According to PET-OMat-S (machine-learned potential), InSnAs (space group I4mm) has a C44 of 6.22 GPa, a VRH Poisson's ratio of 0.354, a longitudinal wave speed c_L in a polycrystal of 2.479 km s⁻¹, an aggregate shear-wave velocity V_S of 1.179 km s⁻¹ and a θ_D from elastic constants of 132.9 K. At the AM05 level, ordered Cs0.5Rb0.5BaP (space group P-4m2) shows a hole eff. mass (directional harmonic avg.) of 0.991 m_0, a Hill shear modulus of 6.89 GPa, a Young's modulus (Voigt–Reuss–Hill average) of 18.72 GPa, a C11 of 31.78 GPa and a C12 of 22.84 GPa. At the HSE06 level, ordered Mg0.8Zn0.2Se (space group R-3m) (lattice fixed to that of Cd4ZnSe5) shows a calculated E_gap of 1.67 eV. At the HSE06 level, In3Ga3NP4As (space group P1) (-0.75% equibiaxial strain in (010)) shows a calculated minimum direct band gap of 1.088 eV, an elastic strain energy of 1.210 meV/atom and a half-trace of the in-plane stress tensor (compression negative) of -1.215 GPa. At the HSE06 level, PbSi9C2 (space group P3m1) shows a D(E) averaged from about 0.4 eV below to about 0.4 eV above E_F of 0.088 states/eV per atom. According to AM05, TaAs (space group Cmcm) (remark: doubtful: it includes the strain energy of another functional's geometry) has a formation energy of -0.48 eV/atom. According to vdW-DF3-opt1, L12 NbRu3 ([110] axis strained uniaxially by -1.2%) has a D(E) averaged from about 0.2 eV below to about 0.2 eV above E_F of 1.135 states/eV per atom and a mean magnitude of the group velocity on the Fermi surface of 4.734 10⁵ m/s. At the PBEsol level, CoSn2 (space group I4/mcm) shows a D(E) averaged from about 0.2 eV below to about 0.2 eV above E_F of 0.479 states/eV per atom.